First-principles data

According to r2SCAN-D4//ωB97X-D3(BJ), the gas-phase abstraction by CH<sub>3</sub> from Mo(N(CH<sub>3</sub>)<sub>2</sub>)4, giving Mo(CH<sub>3</sub>NCH<sub>2</sub>)(N(CH<sub>3</sub>)<sub>2</sub>)3 + CH<sub>4</sub> (remark: the same calculation in ωB97M-V missed its lab check on activation energies) has an activation enthalpy ΔH‡ at 298 K for the doublet pathway from isolated reactants of -32.0 kJ/mol.

At the r2SCAN level, interstitial O in amorphous InGaZnO4 of low density (5.53 g/cm³) (at a site where it rests at charge 0 as a peroxide ion, with O bonded to Zn at 2.00 Å, In at 2.16 Å, and O bonded to Zn at 2.06 Å, Zn at 2.11 Å, In at 2.28 Å) (remark: a learned potential made the glass; not checked against measurements, and a related check on crystals missed; the RPA puts such levels lower in energy; one site in one model; includes a lasting rearrangement of the glass) shows a (-2/0) thermodynamic transition level below the conduction band edge of 0.80 eV.

At the HSE06 level, copper at the zinc position neighboring sodium at the zinc position in zinc oxide (charge -1, spin 1/2, about Cs symmetry, nucleus: Zn with 4 O at 1.95 to 1.98 Å, 3.25 Å from the atom with the most spin, mean of 2 alike) (remark: the isotropic part lacks core polarization) shows an a<sub>iso</sub>(⁶⁷Zn) of -1.33 MHz and a ⁶⁷Zn anisotropic hyperfine constant b (A∥ = a + 2b) of 0.10 MHz.

According to r2SCAN, hafnium at the aluminum position neighboring nitrogen at the oxygen position in α-alumina (most stable geometry for each charge state) (remark: not checked against measurements) has a (-1/0) thermodynamic transition level above the valence band edge of 6.69 eV, a pressure dependence of the (0/-1) level above E<sub>V</sub>, d(E<sub>T</sub> − E<sub>V</sub>)/dP of 13 meV/GPa and a pressure coefficient of the (0/-1) transition level relative to the conduction band, as depth below the CBM of 37 meV/GPa.

At the optB86b-vdW on r2SCAN geometries level, vacancy-mediated migration of iron in zirconium (P6<sub>3</sub>/mmc, No. 194) (Zr-site substitutional–vacancy pair, vacancy also on the Zr site) (remark: the same calculation in r2SCAN missed its lab check on differences between solutes) shows an E<sub>a</sub> for diffusion, equilibrium c<sub>v</sub> of 2.79 eV and an extrinsic diffusion activation energy (fixed vacancy concentration) of 0.63 eV.

At the LAK on r2SCAN geometries level, an O atom (bonded to 4 In at 2.14 to 2.44 Å) in amorphous InGaZnO_x (In/Ga/Zn molar ratio 3/2/1) (defect-free quenched configuration #4) (remark: such values missed their lab check; a learned potential made the glass) shows a ¹⁷O quadrupolar coupling constant C_Q of 3.16 MHz.

According to r2SCAN, N-substituted diamond (Fd-3m, N/(N+C) = 3.12%, N content 5.5×10²¹ cm⁻³) (neutral impurities periodically arranged on sites of 3m symmetry, cell dimensions from r2SCAN for the undoped crystal) has a direction-averaged linear strain of the lattice at zero stress of 0.287 % and a doping-induced linear strain coefficient β (ε = βN) of 0.52 Å3.

At the RPBE level, a single Re adatom on the Ta(110) surface (prior to any reaction with the substrate) (remark: the same calculation in r2SCAN+rVV10 missed its lab check) shows an E<sub>bind</sub> vs. free atom (> 0 if bound) of 6.31 eV.